grain boundary diffusion of Ti along the Σ7 (321)[-111] symmetric tilt boundary in fcc Ir by r2SCAN (remark: this method missed its lab check) => vacancy-mediated migration barrier of substitutional Ti on Ir sites along [-111], as an Ti–vacancy pair 1.55 eV, vacancy-mediated migration barrier of substitutional Ti on Ir sites along [1-45], as an Ti–vacancy pair 1.68 eV